{"formula": "W3Au", "sg": "Fm-3m", "xc": "DFT (PBEsol)", "remark": "doubtful: the cell and its end members may not have kept one structure", "energy of mixing from W and Au in the Im-3m structure [meV/atom]": 542.3}